First-principles data

Within r2SCAN, ScFe10Si2 (Immm) (remark: metallic, and in good metals electrons carry most of the heat) is found to have a bulk over shear modulus of 1.71, a longitudinal sound speed of 6.26 km/s, a transverse sound speed of 3.59 km/s, a mean sound speed of 3.99 km/s, a Debye temperature of 512 K and a minimum lattice thermal conductivity of 1.4 W/(m K).
Within r2SCAN, Mg2CuGa8 (P4/mmm) (remark: metallic, and in good metals electrons carry most of the heat) is found to have a bulk over shear modulus of 5.13, a longitudinal sound speed of 3.71 km/s, a transverse sound speed of 1.46 km/s, a mean sound speed of 1.65 km/s, a Debye temperature of 190 K and a minimum lattice thermal conductivity of 0.55 W/(m K).
Within r2SCAN, CoRhGaAl (F-43m) (remark: metallic, and in good metals electrons carry most of the heat) is found to have a bulk over shear modulus of 2.17, a longitudinal sound speed of 5.97 km/s, a transverse sound speed of 3.19 km/s, a mean sound speed of 3.57 km/s, a Debye temperature of 456 K and a minimum lattice thermal conductivity of 1.3 W/(m K).
copper(II) selenite (C2/m) was studied in r2SCAN+rVV10, where its bulk over shear modulus equals 1.96, its longitudinal sound speed equals 3.61 km/s, its transverse sound speed equals 1.99 km/s, its mean sound speed equals 2.22 km/s, its Debye temperature equals 275 K and its minimum lattice thermal conductivity equals 0.74 W/(m K).
Within r2SCAN, Y5MgAu6 (Immm) (remark: metallic, and in good metals electrons carry most of the heat) is found to have a bulk over shear modulus of 3.02, a longitudinal sound speed of 3.45 km/s, a transverse sound speed of 1.65 km/s, a mean sound speed of 1.86 km/s, a Debye temperature of 197 K and a minimum lattice thermal conductivity of 0.47 W/(m K).
ScTi2Ru (Immm) was studied in r2SCAN (remark: metallic, and in good metals electrons carry most of the heat), where its bulk over shear modulus equals 1.77, its longitudinal sound speed equals 6.16 km/s, its transverse sound speed equals 3.50 km/s, its mean sound speed equals 3.89 km/s, its Debye temperature equals 448 K and its minimum lattice thermal conductivity equals 1.1 W/(m K).
Ca5TaN5 (Pbcm) was studied in r2SCAN, where its bulk over shear modulus equals 2.01, its longitudinal sound speed equals 6.09 km/s, its transverse sound speed equals 3.33 km/s, its mean sound speed equals 3.71 km/s, its Debye temperature equals 437 K and its minimum lattice thermal conductivity equals 1.1 W/(m K).
C13H13N3OS (P2_1) was studied in r2SCAN+rVV10, where its bulk over shear modulus equals 3.27, its longitudinal sound speed equals 4.03 km/s, its transverse sound speed equals 1.88 km/s, its mean sound speed equals 2.11 km/s, its Debye temperature equals 300 K and its minimum lattice thermal conductivity equals 0.98 W/(m K).
Within r2SCAN, CrNi3Pt4 (I4/mmm) (remark: metallic, and in good metals electrons carry most of the heat) is found to have a bulk over shear modulus of 2.16, a longitudinal sound speed of 4.71 km/s, a transverse sound speed of 2.52 km/s, a mean sound speed of 2.82 km/s, a Debye temperature of 353 K and a minimum lattice thermal conductivity of 0.96 W/(m K).
Within r2SCAN+rVV10, Ta9NbSeS3 (P4mm) (remark: metallic, and in good metals electrons carry most of the heat) is found to have a bulk over shear modulus of 1.85, a longitudinal sound speed of 3.79 km/s, a transverse sound speed of 2.13 km/s, a mean sound speed of 2.37 km/s, a Debye temperature of 272 K and a minimum lattice thermal conductivity of 0.67 W/(m K).
Within r2SCAN+rVV10, Ba4SeSI2 (P2/m) (remark: metallic, and in good metals electrons carry most of the heat) is found to have a bulk over shear modulus of 1.96, a longitudinal sound speed of 3.38 km/s, a transverse sound speed of 1.86 km/s, a mean sound speed of 2.08 km/s, a Debye temperature of 184 K and a minimum lattice thermal conductivity of 0.35 W/(m K).
Within r2SCAN, Sr2Ir2O7 (Fd-3m) (remark: metallic, and in good metals electrons carry most of the heat) is found to have a bulk over shear modulus of 2.06, a longitudinal sound speed of 6.00 km/s, a transverse sound speed of 3.26 km/s, a mean sound speed of 3.63 km/s, a Debye temperature of 461 K and a minimum lattice thermal conductivity of 1.3 W/(m K).
Within r2SCAN, PtAuGa2 (C2/m) (remark: metallic, and in good metals electrons carry most of the heat) is found to have a bulk over shear modulus of 5.25, a longitudinal sound speed of 3.52 km/s, a transverse sound speed of 1.37 km/s, a mean sound speed of 1.56 km/s, a Debye temperature of 177 K and a minimum lattice thermal conductivity of 0.51 W/(m K).
C13H12O2 (P-1) was studied in r2SCAN+rVV10, where its bulk over shear modulus equals 2.10, its longitudinal sound speed equals 3.93 km/s, its transverse sound speed equals 2.12 km/s, its mean sound speed equals 2.37 km/s, its Debye temperature equals 340 K and its minimum lattice thermal conductivity equals 1.1 W/(m K).
montroydite (HgO) (Pnma) was studied in r2SCAN+rVV10, where its bulk over shear modulus equals 3.30, its longitudinal sound speed equals 2.55 km/s, its transverse sound speed equals 1.19 km/s, its mean sound speed equals 1.34 km/s, its Debye temperature equals 158 K and its minimum lattice thermal conductivity equals 0.43 W/(m K).
Within r2SCAN, Hf2IrPd (C2/m) (remark: metallic, and in good metals electrons carry most of the heat) is found to have a bulk over shear modulus of 4.07, a longitudinal sound speed of 3.84 km/s, a transverse sound speed of 1.65 km/s, a mean sound speed of 1.86 km/s, a Debye temperature of 211 K and a minimum lattice thermal conductivity of 0.57 W/(m K).
CuNiCoSe4 (Imma) was studied in r2SCAN (remark: metallic, and in good metals electrons carry most of the heat), where its bulk over shear modulus equals 2.68, its longitudinal sound speed equals 4.69 km/s, its transverse sound speed equals 2.34 km/s, its mean sound speed equals 2.63 km/s, its Debye temperature equals 299 K and its minimum lattice thermal conductivity equals 0.76 W/(m K).
LiBeSb (P63mc) was studied in r2SCAN, where its bulk over shear modulus equals 1.15, its longitudinal sound speed equals 5.28 km/s, its transverse sound speed equals 3.35 km/s, its mean sound speed equals 3.69 km/s, its Debye temperature equals 427 K and its minimum lattice thermal conductivity equals 1.0 W/(m K).
Within r2SCAN+rVV10, Cu2AuGaTe4 (I-42m) (remark: metallic, and in good metals electrons carry most of the heat) is found to have a bulk over shear modulus of 5.62, a longitudinal sound speed of 3.31 km/s, a transverse sound speed of 1.25 km/s, a mean sound speed of 1.42 km/s, a Debye temperature of 141 K and a minimum lattice thermal conductivity of 0.36 W/(m K).
Within r2SCAN, Zr6PdSn2 (P-62m) (remark: metallic, and in good metals electrons carry most of the heat) is found to have a bulk over shear modulus of 2.14, a longitudinal sound speed of 5.05 km/s, a transverse sound speed of 2.71 km/s, a mean sound speed of 3.03 km/s, a Debye temperature of 321 K and a minimum lattice thermal conductivity of 0.74 W/(m K).
Within r2SCAN, La2MgCoAl (P4/mmm) (remark: metallic, and in good metals electrons carry most of the heat) is found to have a bulk over shear modulus of 2.23, a longitudinal sound speed of 4.10 km/s, a transverse sound speed of 2.17 km/s, a mean sound speed of 2.43 km/s, a Debye temperature of 242 K and a minimum lattice thermal conductivity of 0.53 W/(m K).
Within r2SCAN, YRuIrP2 (I-4m2) (remark: metallic, and in good metals electrons carry most of the heat) is found to have a bulk over shear modulus of 1.83, a longitudinal sound speed of 5.89 km/s, a transverse sound speed of 3.31 km/s, a mean sound speed of 3.68 km/s, a Debye temperature of 440 K and a minimum lattice thermal conductivity of 1.1 W/(m K).
LaNiPdSn2 (P4/nmm) was studied in r2SCAN (remark: metallic, and in good metals electrons carry most of the heat), where its bulk over shear modulus equals 3.16, its longitudinal sound speed equals 4.13 km/s, its transverse sound speed equals 1.95 km/s, its mean sound speed equals 2.19 km/s, its Debye temperature equals 235 K and its minimum lattice thermal conductivity equals 0.58 W/(m K).
K2CuBr4 (P4/mmm) was studied in r2SCAN+rVV10, where its bulk over shear modulus equals 1.66, its longitudinal sound speed equals 2.74 km/s, its transverse sound speed equals 1.58 km/s, its mean sound speed equals 1.76 km/s, its Debye temperature equals 163 K and its minimum lattice thermal conductivity equals 0.32 W/(m K).